formula & system & theory & remark & energy relative to AbBcA BaAcB stacking [meV per unit cell] & spacing of the atomic planes bounding the van der Waals gap [angstrom] & Δφ (electrostatic potential in vacuum, above minus below) [mV] \\
\hline
bilayer of α-In2Se3-type Ga2S3 (fourfold side down) with its upper layer shifted 1/6 of the cell's long diagonal from AbBcA AcCbA stacking & sites lettered from the bottom, anions in capitals, AbBcA BaAcB is at 1/3 & r2SCAN+rVV10 & not checked against measurements & 39.77 & 3.436 & -3113.9 \\